DFT results

formula & case & theory & result \\
\hline
gaseous ScMe2(OH) & name: hydroxodimethylscandium & ωB97M-V//ωB97X-D3(BJ) & change in the cation's energy on relaxing from the neutral's geometry -0.68 eV; change in the anion's energy on relaxing from the neutral's geometry -0.17 eV \\
La-doped Pbcn HfO2 (12.5 cat.% La) with compensating O vacancies on 3.12% of O sites & zero pressure, one Hf28La4O62 SQS & r²SCAN+rVV10 & mean Bader charge of La 2.15 e; mean Bader charge of Hf 2.72 e; mean Bader charge of O -1.37 e \\